Computed values

Compound	Space group	Case	Functional	Remark	Result
dissociation of adsorbed Al(CH3O)I into Al(CH3O)* and I* on Al-terminated Al3Ta(110)	-	-	optB88-vdW//rev-vdW-DF2	the same calculation in rev-vdW-DF2 missed its lab check; the surface itself rearranges	activation barrier relative to the adsorbed reactant 0.76 eV
surface reaction SiI2OCH(CH2N(CH3)2)(CH3)(ads) → dmap(ads) + SiI2(ads) on δ-Ni2Si(100) (Ni termination, b < a < c)	-	dmap: 1-dimethylamino-2-propoxide	harmonic transition-state theory on RPBE//rev-vdW-DF2	a bond is so stretched that an adsorbate may be little more than its pieces; a lower path, on which other bonds change too, may exist	log10 of the reverse reaction rate per site in s⁻¹ at unit coverages and 300 °C 4.2
amorphous indium gallium zinc oxide with an atomic ratio of In:Ga:Zn = 1:3:6	-	O atom (bonded to 1 In, 1 Ga and 2 Zn; 3.47 Å from the defect) at an O vacancy holding one H (charge +1; as H on metal; the missing O was bonded to 2 In, 1 Ga and 1 Zn; nearest metals In at 1.8 Å, Zn at 2.2 Å, Ga at 2.2 Å, In at 2.5 Å and Zn at 3.4 Å)	r2SCAN meta-GGA	such values missed their lab check; a learned potential made the glass; includes a lasting rearrangement of the glass	¹⁷O C_Q -2.61 MHz; electric field gradient asymmetry parameter 0.61
Si4O5N2 in non-crystalline form	-	one H2O molecule, at one cell's lowest site, centred 2.36 Å from the nearest atom of the undisturbed glass, closest contact H to O 1.34 Å	r2SCAN+rVV10	not checked against measurements; a learned potential made the glass; bonds of the glass change; for the intact gas, which may also react with the glass	ΔE_sol (free gas → dissolved state, negative if exothermic) -1.16 eV; ZPE correction to E_sol 0.10 eV
interstitial O atom in the vicinity of the a-Al2O3/a-InGaZn4O7 interface	-	2.5 Å into the amorphous InGaZn4O7 from interface 2, bonded to 3 In at charge 0, bonded to 3 In at charge -2	HSE06 hybrid DFT	one site in one model; this method missed its lab check	isotropic O-17 hyperfine coupling constant of the atom with the largest spin density, charge state -1 -53.7 MHz
N on O's site in amorphous In-Ga-Zn oxide (In:Ga:Zn = 1:1:4)	-	at an O site originally bonded to Zn at 1.91 Å, Zn at 1.95 Å, Zn at 1.96 Å, In at 2.18 Å	HSE06 (relaxed in HSE06)	a learned potential made the glass; not checked against measurements, and a related check on crystals missed; one site in one model	reaction energy for filling the oxygen vacancy with ½N2 (charge state 0 → -1, Fermi level at the CBM, negative if favorable) 0.84 eV; reaction energy for filling the oxygen vacancy with ½N2 (charge state +2 → -1, Fermi level at the CBM, negative if favorable) 0.48 eV
the gas-phase dissociative electron attachment e⁻ + TiF3(OH) → TiF2(OH)⁻ + F	-	-	ωB97M-V//ωB97X-D3(BJ)	not checked against measurements	reaction threshold energy from thermochemistry at 0 K 4.89 eV
crystalline InGaZnO4 (R3m) at a substitutional Zr doping level of 3.1×10²¹/cm³ (In-site fraction 25%)	-	crystal with Ga and Zn in separate layers, periodic array of neutral dopants, at the undoped r2SCAN lattice, no spin-orbit coupling	TASK on r2SCAN geometries	not checked against measurements; the Fermi level is uncertain	height of the Fermi level above the conduction band bottom 1.709 eV
gaseous TiHCl2	-	name: dichlorohydridotitanium	CCSD(T)//ωB97X-D3(BJ)	not checked against measurements	vertical IP 9.06 eV; vertical EA 1.48 eV; EA_ad 1.72 eV; negative-ion vertical detachment energy 2.13 eV
low-density amorphous InGaZnO4 (5.53 g/cm³)	-	O atom (bonded to 1 In, 1 Ga and 1 Zn at 1.83 to 2.14 Å), defect-free, quenched sample 1	LAK on r2SCAN geometries	such values missed their lab check; a learned potential made the glass	¹⁷O C_Q -3.70 MHz
(0001) surface of β-Si3N4 bearing 6.0 NH2 and 6.0 NH per square nanometer	-	band of the N-H stretch of weakly hydrogen-bonded NH bonded to two Si (one mode per cell) at the reacting site after the step N-H* + MoF6 → N-MoF5* + HF, 1.5 nm² cell	DFT (PBEsol)	the product may have lower forms	mean bond distance of the stretching bonds 1.030 Å
3C-SiC	F-43m	As interstitial defect (As_i), charge +5, no free-carrier scattering, 1e20 defects/cm³, 300 K, relaxation-time approximation	r2SCAN + T-matrix and Boltzmann transport	this method missed its lab check on dopants that give free carriers; the defect's scattering is probably a little low; may not be converged in the phonon mesh	cut-off frequency below which phonon modes account for 50% of the lattice heat conduction 1.9 THz; phonon mean free path at 50% cumulative thermal conductivity 4000 nm